Calculated properties

Nb2AlC MAX phase (P63/mmc) by SCAN -> DOS near E_F (about ±0.4 eV) 0.359 states/eV per atom